First-principles data

We ran r2SCAN on r2SCAN+rVV10 geometries on one Xe atom in low-density non-crystalline SiO2 (single-cell bottleneck in a ring containing 10 silicon and 10 oxygen atoms, center-to-nearest-atom distance 2.04 Å in the pristine glass, closest approach 2.93 Å between Xe and O) (remark: not checked against measurements; the glass is a bond-switching model) and found that its permeation energy barrier ΔE_perm (top of the easiest pathway through the glass, with the free gas as zero) is 1.96 eV and its overall diffusion barrier along the optimal minimum-energy path (MEP) through the glass, referenced to the lowest-energy site is 2.06 eV.